Calculated properties

| formula | case | method | isotropic part of the nitrogen-14 hyperfine tensor [MHz] | ¹⁴N anisotropic hyperfine constant b (A∥ = a + 2b) [MHz] | ¹⁴N nuclear quadrupole coupling constant [MHz] | site spin magnetisation (Voronoi-cell integration) [electrons] |
|---|---|---|---|---|---|---|
| sinoite (disilicon dinitride oxide) | Al atom occupying a Si lattice site paired with an Al atom occupying a Si lattice site (AlSi–AlSi), charge 0, spin 1, about C1 symmetry, nucleus: N with 2 Si at 1.76 to 1.77 Å and 1 Al at 1.89 Å, 2.91 Å from the atom with the most spin | PBEsol on HSE06 geometries | 4.96 | 10.7 | 2.05 | 0.462 |